Computed values

Within HSE06 at r2SCAN's lattice, the N_{O}–V_{La} center in rhombohedral perovskite LAO (charge +2, C1 symmetry, local vibrational mode: the highest of 3 found about its light atoms) (remark: its lab check passed, but had no case like this; the structure may be metastable in r2SCAN; further local modes may be missing) is found to have a harmonic vibrational wavenumber of 1342 cm^-1.